Simulation summary

Calculations on Zr located at the Σ7 (321)[-111] symmetrical tilt grain boundary in body-centred cubic Mo (areal solute density 1/0.93 nm⁻²) with DFT-PBEsol (remark: the same calculation in r2SCAN missed its lab check) yield a minimum segregation energy over all sites, relative to a substitutional site in bulk Mo (negative if bound) of -0.89 eV.